Simulation summary

CHC adsorbed on Al-terminated D023-ZrAl3(110)
functional: rev-vdW-DF2
net charge of the adsorbed species by Bader analysis: -2.71 e
work-function difference between the surface with and without the adsorbate, one adsorbate per 1.47 nm²: -0.11 eV
highest-frequency harmonic mode of the adsorbate: 2959 cm^-1

MoI4 adsorbed on Si-terminated Mo3Si(110) precovered with 14.8 H per nm², 1.35 nm² cell
functional: rev-vdW-DF2
remark: the layer rearranges into a higher form than its reference, and a lower one may exist; an adsorbed state may be short-lived
net charge of the adsorbed species by Bader analysis: -0.62 e
change in surface work function after adsorption: -0.38 eV
highest-frequency harmonic mode of the adsorbate: 215 cm^-1

Ta(NtBu)(NEt2)3 adsorbed on Si(100)-(2×1), with one NH2 and one H on each dimer, and every NH2 on the same side of the row, adsorbed as the whole molecule, 0.42 per square nanometre
functional: r2SCAN+rVV10
net charge of the adsorbed species by Bader partitioning: -0.01 e
VL shift upon adsorption: -0.20 eV

PF2O on Rh(100)
functional: rev-vdW-DF2
net charge of the adsorbed species by Bader analysis: -0.41 e
work-function difference between the surface with and without the adsorbate, one adsorbate per 1.16 nm²: 0.28 eV
highest-frequency harmonic mode of the adsorbate: 871 cm^-1

N2H4 on the monoclinic HfO2(-111) facet, hydroxylated with 2.3 terminal and 2.3 bridging OH per nm² and carrying 2.3 H2O per nm², adsorbed as the whole molecule, 0.76 per square nanometre
functional: r2SCAN+rVV10
net charge of the adsorbed species by Bader partitioning: 0.08 e
VL shift upon adsorption: -0.62 eV

SiH3CH3* on Ni/Si-terminated NiSi(111) precovered with 2.6 PF3/nm², A = 1.16 nm²
functional: rev-vdW-DF2
net charge of the adsorbed species by Bader analysis: 0.08 e
change in surface work function after adsorption: -0.52 eV
highest-frequency harmonic mode of the adsorbate: 3057 cm^-1

adsorbed CH3 on a bare monoclinic ZrO2 (-111) surface, adsorbed as the whole molecule, 0.75 per square nanometre
functional: r2SCAN+rVV10
net charge of the adsorbed species by Bader partitioning: 0.03 e
VL shift upon adsorption: -0.21 eV
absolute net spin population of the adsorbate from Hirshfeld analysis: 0.83 μ_B

HCOOH on Ir(111) in the presence of preadsorbed EtCp (1.2 ligands/nm²), A = 1.61 nm²
functional: rev-vdW-DF2
net charge of the adsorbed species by Bader analysis: -0.04 e
change in surface work function after adsorption: -0.23 eV
highest-frequency harmonic mode of the adsorbate: 2972 cm^-1

PF adsorbed on Mo/Si-terminated tetragonal MoSi2(110)
functional: rev-vdW-DF2
net charge of the adsorbed species by Bader analysis: -1.09 e
work-function difference between the surface with and without the adsorbate, one adsorbate per 1.25 nm²: 0.30 eV
highest-frequency harmonic mode of the adsorbate: 728 cm^-1

CH3* on Mo(110) at an acac precoverage of 2.3 nm⁻², 1.75 nm² cell, acac: acetylacetonate
functional: rev-vdW-DF2
remark: the layer has a lower arrangement that the search missed
net charge of the adsorbed species by Bader analysis: -0.53 e
change in surface work function after adsorption: -0.13 eV
highest-frequency harmonic mode of the adsorbate: 2803 cm^-1

CO adsorbed on the Si-terminated NiSi2(111) surface precovered with 10.4 Si atoms/nm², A = 1.15 nm²
functional: rev-vdW-DF2
net charge of the adsorbed species by Bader analysis: -0.14 e
change in surface work function after adsorption: 0.02 eV
highest-frequency harmonic mode of the adsorbate: 2009 cm^-1

OOH adsorbed on Ru(0001) precovered with 1.9 (EtCp) per nm², 1.59 nm² cell
functional: rev-vdW-DF2
remark: an adsorbed state may be short-lived
net charge of the adsorbed species by Bader analysis: -0.60 e
change in surface work function after adsorption: 0.18 eV
highest-frequency harmonic mode of the adsorbate: 3093 cm^-1

acetic acid adsorbed on bare 4H-SiC(11-20), adsorbed as the whole molecule, 0.93 per square nanometre
functional: r2SCAN+rVV10
remark: at best metastable, as a reacted form is lower in r2SCAN+rVV10
net charge of the adsorbed species by Bader partitioning: -0.77 e
VL shift upon adsorption: -0.38 eV

SiH3SiH2SiH2 adsorbed on a silicon-terminated TaSi2(10-12) slab precovered with 9.2 chlorine atoms per nm², A = 1.53 nm²
functional: rev-vdW-DF2
remark: the surface itself rearranges; the layer rearranges into a higher form than its reference, and a lower one may exist; the layer has a lower arrangement that the search missed; may include a further rebuilding of the surface; the layer is metastable
net charge of the adsorbed species by Bader analysis: -0.03 e
change in surface work function after adsorption: -0.29 eV
highest-frequency harmonic mode of the adsorbate: 2193 cm^-1

SiH2(NEt2)2 adsorbed on a free monolayer of WSe2, adsorbed as the whole molecule, 0.66 per square nanometre
functional: r2SCAN+rVV10
net charge of the adsorbed species by Bader partitioning: -0.02 e
VL shift upon adsorption: -0.15 eV

Si3H8 adsorbed on Si-terminated IrSi(011) (axes b < a < c) precovered with 7.6 Si per nm², 1.57 nm² cell
functional: rev-vdW-DF2
net charge of the adsorbed species by Bader analysis: -0.06 e
change in surface work function after adsorption: -0.01 eV
highest-frequency harmonic mode of the adsorbate: 2143 cm^-1

enolic hexafluoroacetylacetone on pristine copper(100), adsorbed as the whole molecule, 0.99 per square nanometre
functional: r2SCAN+rVV10
net charge of the adsorbed species by Bader partitioning: -1.06 e
Φ(with adsorbate) − Φ(without adsorbate): 0.36 eV

adsorbed AlCl3 on the aluminum-terminated (110) surface of Al3Ti already bearing 3.6 N(CH3)2 per square nanometer, A = 1.4 nm²
functional: rev-vdW-DF2
net charge of the adsorbed species by Bader analysis: -1.36 e
change in surface work function after adsorption: 0.63 eV
highest-frequency harmonic mode of the adsorbate: 415 cm^-1

Co(CH2CHCH2)(CO)3* on Co/Si-terminated CoSi(100) precovered with 6.4 Cl*/nm², A = 1.56 nm²
functional: rev-vdW-DF2
remark: the surface itself rearranges; the layer rearranges into a higher form than its reference, and a lower one may exist
net charge of the adsorbed species by Bader analysis: -1.05 e
change in surface work function after adsorption: -0.38 eV
highest-frequency harmonic mode of the adsorbate: 3131 cm^-1

Zr(NMe2)4 adsorbed on bare GaN(10-10), coverage 0.55 per nm², intact
functional: r2SCAN+rVV10
remark: partly dissociated, with a bond stretched by over 18%
net charge of the adsorbed species by Bader partitioning: 0.18 e
VL shift upon adsorption: -1.05 eV

HBr on fluorinated anatase-phase TiO2(001) carrying 4.7 singly bonded terminal F per nm², adsorbed as the whole molecule, 0.78 per square nanometre
functional: r2SCAN+rVV10
remark: the real surface's reconstruction is left out
net charge of the adsorbed species by Bader partitioning: 0.09 e
VL shift upon adsorption: -0.42 eV

Cu(CH3C(O)CHC(CH2)O) adsorbed on Al/Cu-terminated θ-CuAl2(101)
functional: rev-vdW-DF2
remark: some starts fell apart, so it may be short-lived
net charge of the adsorbed species by Bader analysis: -2.51 e
work-function difference between the surface with and without the adsorbate, one adsorbate per 1.41 nm²: -0.45 eV
highest-frequency harmonic mode of the adsorbate: 3110 cm^-1

Ta(NMe2)5 adsorbed on bare In0.5Ga0.5As(110), adsorbed as the whole molecule, 0.51 per square nanometre
functional: r2SCAN+rVV10
remark: the alloy is an ordered stand-in
net charge of the adsorbed species by Bader partitioning: 0.02 e
VL shift upon adsorption: -0.84 eV

HCN adsorbed on the Si-terminated NbSi2(10-12) surface precovered with 3.9 Si atoms/nm², A = 1.53 nm²
functional: rev-vdW-DF2
remark: the search may have missed a lower arrangement of the layer
net charge of the adsorbed species by Bader analysis: -2.69 e
change in surface work function after adsorption: -0.20 eV
highest-frequency harmonic mode of the adsorbate: 2901 cm^-1